Computed values

* AgSiF6 (space group P-1, triclinic): DFT (r2SCAN) mean Bader charge (Ag) 1.38 e, mean Bader charge (Si) 3.41 e, mean Bader charge (F) -0.80 e
* Pd4Cu3LaO12 (space group Im-3, cubic): r²SCAN+U mean Bader charge (La) 2.18 e, mean Bader charge (Cu) 1.23 e, mean Bader charge (Pd) 1.44 e, mean Bader charge (O) -0.97 e
* ordered Sr0.25Ca0.75Zn2 (space group R3m, rhombohedral): DFT (r2SCAN) mean Bader charge (Sr) 1.21 e, mean Bader charge (Ca) 1.30 e, mean Bader charge (Zn) -0.64 e
* Zn5Sm (space group P6/mmm, hexagonal): DFT (r2SCAN) mean Bader charge (Sm) 1.46 e, mean Bader charge (Zn) -0.29 e
* PtCoZrSc (space group F-43m, cubic): DFT (r2SCAN) mean Bader charge (Sc) 1.60 e, mean Bader charge (Zr) 1.57 e, mean Bader charge (Co) -0.87 e, mean Bader charge (Pt) -2.30 e
* FeMo2B2 (space group P4/mbm, tetragonal): DFT (r2SCAN) mean Bader charge (Mo) 0.76 e, mean Bader charge (Fe) 0.26 e, mean Bader charge (B) -0.89 e
* GaZrRu2 (space group Fm-3m, cubic): DFT (r2SCAN) mean Bader charge (Ru) -0.91 e, mean Bader charge (Zr) 1.56 e, mean Bader charge (Ga) 0.25 e
* ordered GaSn0.5Ge0.5S3 (space group Fdd2, orthorhombic): r²SCAN+rVV10 mean Bader charge (Ga) 1.30 e, mean Bader charge (Sn) 1.14 e, mean Bader charge (Ge) 1.38 e, mean Bader charge (S) -0.85 e
* ordered Sr0.25Ca0.75Rh2 (space group R3m, rhombohedral): DFT (r2SCAN) mean Bader charge (Sr) 1.27 e, mean Bader charge (Ca) 1.34 e, mean Bader charge (Rh) -0.66 e
* Nb4SnC2Se (space group P-6m2): DFT (r2SCAN) mean Bader charge (Nb) 1.39 e, mean Bader charge (Sn) -0.67 e, mean Bader charge (C) -1.89 e, mean Bader charge (Se) -1.10 e
* IrPSeS3 (space group C2/m): r²SCAN+rVV10 mean Bader charge (Ir) 0.51 e, mean Bader charge (P) 1.15 e, mean Bader charge (Se) -0.14 e, mean Bader charge (S) -0.50 e
* Fe2TlCsI8 (space group P-3, trigonal): r²SCAN+U+rVV10 mean Bader charge (Cs) 0.87 e, mean Bader charge (Tl) 0.61 e, mean Bader charge (Fe) 1.13 e, mean Bader charge (I) -0.47 e
* Al2Eu2SrGe4 (space group C2/m, monoclinic): DFT (r2SCAN) mean Bader charge (Sr) 1.37 e, mean Bader charge (Eu) 1.23 e, mean Bader charge (Al) 1.49 e, mean Bader charge (Ge) -1.70 e
* MgTiCu2 (space group Fm-3m): DFT (r2SCAN) mean Bader charge (Mg) 1.57 e, mean Bader charge (Ti) 1.26 e, mean Bader charge (Cu) -1.41 e
* CoNiMg14O16 (space group Pmmm, orthorhombic): r²SCAN+U mean Bader charge (Mg) 1.74 e, mean Bader charge (Ni) 1.24 e, mean Bader charge (Co) 1.32 e, mean Bader charge (O) -1.69 e
* Sn3Ni12Sb (space group P4/mmm, tetragonal): DFT (r2SCAN) mean Bader charge (Ni) -0.17 e, mean Bader charge (Sn) 0.57 e, mean Bader charge (Sb) 0.35 e